DFT results

hexagonal PbMgSSe (P63mc) (under an applied pressure of 1 GPa) was studied in r2SCAN+rVV10, where its average volume per atom equals 26 Å³ per atom.